Q: What does r2SCAN give for C substituting for N in YZr4N4 [I4/m] (1 in 16)?
A: The DOS near E_F (about ±0.4 eV) is 0.322 states/eV per atom.